DFT results

crystal & symmetry & case & method & remark & result \\
\hline
NbNiSn & F-43m, cubic & - & PBEsol & - & heat of formation -0.21 eV per atom \\
MgSc$_{4}$Ir$_{2}$Cu & R-3m, rhombohedral & neutral vacant copper site, cell size N$_{atoms}$ = 32 & r2SCAN+SOC & - & density of states within about 0.4 eV of the Fermi energy 0.615 states/eV per atom \\
HfZr$_{2}$O & Pnna, orthorhombic & neutral vacant oxygen site, pure-element reservoirs, 32-atom supercell & r2SCAN+D3(BJ) & - & formation energy E$_{f}$ 6.10 eV \\
CeSn (10-10) surface & P6$_{3}$/mmc, hexagonal & 15.1 Å slab & HSE06 & - & theoretical E$_{gap}$ 0.00 eV \\
In4Al2P3As3 & R3 & neutral As vacancy (site 1 of 3), 24-atom cell, from the pure elements & PBEsol & doubtful & formation energy E$_{f}$ 1.82 eV \\
KBiTe$_{2}$ (10-10) surface & R-3m, rhombohedral & 5.2 Å slab & LDA & doubtful: it includes the strain energy of another functional's geometry & surface energy 0.56 J/m2 \\
ZrNi2Al5 & I4/mmm & (100) surface, 4.0 Å film & HSE06 & - & theoretical E$_{gap}$ 0.00 eV \\
CsSnSbBr$_{6}$ (11-20) surface & P312, trigonal & 11.2 Å slab & N12-SX & - & theoretical minimum direct band gap 3.124 eV \\